monoclinic CaGe$_{2}$O$_{5}$, Cr atom occupying a Ca lattice site, 1 in 4 / HSE06 / theoretical largest energy gap near the Fermi level 2.513 eV / theoretical occupied-unoccupied gap 2.513 eV / total magnetization of the cell 4 Bohr magnetons / maximum site-projected spin moment 3.347 Bohr magnetons
Ti$_{3}$Co$_{2}$Cu in No. 123, (110) surface, 8.3 Å film / optB86b-vdW (remark: doubtful: it includes the strain energy of another functional's geometry) / surface formation energy 2.0 J m⁻²
Sn6Se5 in C2/m / PET-OMAD-S (machine-learned potential) / Hill shear modulus 12.70 GPa / aggregate Young's modulus Y (VRH) 34.08 GPa / maximum phonon frequency at Γ (simulation cell) 143.4 1/cm / ν$_{H}$ 0.342 / polycrystalline longitudinal sound velocity 2.874 km s⁻¹ / transverse wave speed c$_{T}$ in a polycrystalline solid 1.409 km s⁻¹
Pd$_{2}$SeS$_{3}$ in No. 4 / MS-PBEl (remark: doubtful: it includes the strain energy of another functional's geometry) / heat of formation -0.2 eV atom⁻¹
zircon-type EuCrO$_{4}$, (110) surface, 7.7 Å film / PBEsol / surface formation energy 0.6 J m⁻²
SnSi$_{6}$C$_{2}$Ge$_{5}$ in No. 1, neutral C monovacancy (next to 3 Si and 1 Sn), 28-atom cell, from the pure elements / MS1 (remark: doubtful: it includes the strain energy of another functional's geometry) / formation energy -0.5 eV
Ge2Sb4STe7 in Pm, sheet, 1 layer / r2SCAN+rVV10 / theoretical energy band gap 0.7 eV
HfZrTi2O8 in P422 / PET-OMAD-S (machine-learned potential) / volume per atom 10 Å3/atom
Ag$_{4}$CuIn in No. 38 / PBEsol / volume per atom 17 Å3/atom
Al$_{2}$CoCu$_{2}$ in No. 69 / PBEsol / magnetization M 0.1 μ_B/atom
Gd$_{2}$ZrO$_{5}$ in No. 63 / r2SCAN / magnetization M 1.8 μ_B/atom
Mg$_{3}$Y$_{3}$Ir$_{2}$Al in No. 157, Ag atom occupying an Ir lattice site, 1 in 6 / HSE06 (remark: doubtful: it includes the strain energy of another functional's geometry) / energy of substitution 0.9 eV
Ti$_{2}$CAs in No. 166 / PET-OMAD-S (machine-learned potential) (remark: doubtful: it relaxed to a cell whose proportions differ from the given one's by over 8%) / heat of formation -0.9 eV atom⁻¹
LuCuSi in No. 194, (11$\bar{2}$0) surface, 6.1 Å film / N12 / density of states within about 0.2 eV of the Fermi energy 0.805 states/eV per atom
GaSn$_{2}$Bi in No. 122 / r2SCAN / density of states within about 0.4 eV of the Fermi energy 0.124 states/eV per atom / Hill shear modulus 21.36 GPa / aggregate Young's modulus Y (VRH) 54.77 GPa / elastic modulus C$_{11}$ 61.71 GPa / elastic modulus C$_{12}$ 32.13 GPa / elastic modulus C$_{13}$ 31.42 GPa
MoPt$_{2}$ in No. 63, Pb atom occupying a Mo lattice site, 1 in 12 / r2SCAN-L / density of states within about 0.4 eV of the Fermi energy 0.620 states/eV per atom
Ti$_{4}$Rh$_{2}$Pt$_{2}$CuAg$_{3}$Al$_{4}$ in No. 121 / r2SCAN+SOC / volume per atom 15 Å3/atom
Ba$_{2}$SiGeTe$_{6}$ in No. 1 / LDA (remark: doubtful: it includes the strain energy of another functional's geometry) / heat of formation -0.7 eV atom⁻¹
RbPS$_{3}$ in No. 71, (110) surface, 10.7 Å film / LDA (remark: doubtful: it includes the strain energy of another functional's geometry) / surface formation energy 0.1 J m⁻²
Cs$_{2}$MnBr$_{6}$, (111)-oriented slab, about 12 Å thick (on the ordered crystal's own axes) / PBEsol / magnetization M 0.3 μ_B/atom
Mn$_{3}$Sn$_{2}$, (10$\bar{1}$1)-oriented slab, about 9 Å thick, with Si for the outermost Sn / r2SCAN (remark: doubtful: the result may owe much to the strain of another method's geometry) / density of states within about 0.2 eV of the Fermi energy 0.708 states/eV per atom / spin polarization around the Fermi energy -15.65 % / maximum site-projected spin moment 3.514 Bohr magnetons
Sc5PdNi4 in P4/mmm, (110) surface, 8.9 Å film / r2SCAN+rVV10 / electron work function 3.6 eV
La$_{4}$SiGeBr$_{4}$ in No. 10 / LDA (remark: doubtful: it includes the strain energy of another functional's geometry) / alloy formation enthalpy from the R$\bar{3}$m parent compounds La$_{2}$SiBr$_{2}$ and La$_{2}$GeBr$_{2}$ -0.016 meV atom⁻¹
α-FeSi$_{2}$, Rh atom occupying a Si lattice site, 1 in 16 / r2SCAN / density of states within about 0.4 eV of the Fermi energy 0.322 states/eV per atom